{"compound": "NbVS4", "space_group": "C2/m", "method": "LDA", "magnetic moment [μB per atom]": 0.2}
{"compound": "Ni9CoIn2", "space_group": "P4/mmm, tetragonal", "method": "r²SCAN", "magnetic moment [μB per atom]": 0.5}
{"compound": "Pt5CrP", "space_group": "P4/mmm, tetragonal", "system": "ferromagnetically ordered", "method": "PBEsol+SOC", "magnetic moment [μB per atom]": 0.5}
{"compound": "Au6MnTa", "space_group": "C2/m, monoclinic", "method": "BEEF-vdW", "magnetic moment [μB per atom]": 0.5}
{"compound": "VTiO4", "space_group": "I-4m2, tetragonal", "method": "PBEsol+SOC", "magnetic moment [μB per atom]": 0.2}
{"compound": "OsLiCl6", "space_group": "R-3m, rhombohedral", "system": "under 1 GPa", "method": "HSE", "remark": "doubtful: the cells may be in different spin or electronic states, so their differences needn't come from the stated change", "magnetic moment [μB per atom]": 0.4}
{"compound": "PdCo2Fe", "space_group": "P4/mmm, tetragonal", "method": "GGA-PBEsol", "magnetic moment [μB per atom]": 1.6}
{"compound": "VTaFe4", "space_group": "F-43m", "method": "GGA-PBEsol", "remark": "doubtful: two programs disagree under PBEsol", "magnetic moment [μB per atom]": 0.5}
{"compound": "Cs2CrF5", "space_group": "P4/mmm", "method": "GGA-PBEsol", "magnetic moment [μB per atom]": 0.0}
{"compound": "Pd7Co", "space_group": "I4/mmm, tetragonal", "method": "LDA", "magnetic moment [μB per atom]": 0.5}
{"compound": "CoPu2", "space_group": "P-62m, hexagonal", "system": "(0001) in-plane biaxial strain of +3.6%", "method": "r²SCAN", "remark": "doubtful: it relaxed to a cell whose proportions differ from the given one's by over 8%", "magnetic moment [μB per atom]": 3.6}
{"compound": "CoRu2Sc", "space_group": "P4/mmm, tetragonal", "method": "LDA", "magnetic moment [μB per atom]": 0.0}